{"compound": "monoclinic LaAlTiO5 (lanthanum aluminum titanium oxide)", "space_group": "C2/c", "method": "PET-MAD-S 1.6 (machine-learned potential)", "mean atomic volume [A^3/atom]": 12.6}
{"compound": "monoclinic Cs2RbTl3I6 (cesium rubidium thallium iodide)", "space_group": "C2/m", "system": "-3.6% biaxial strain in the (001) plane", "method": "PBE0", "computed bandgap [eV]": 4.61}
{"compound": "β-krypton difluoride", "system": "at 8 GPa", "method": "r²SCAN+rVV10", "me* [m0]": 0.75}
{"compound": "rhombohedral RbYO2 (rubidium yttrium oxide)", "space_group": "R-3m", "system": "+1.12% shear strain between [11-20] and [1-100]", "method": "LDA", "computed min. direct gap [eV]": 3.518}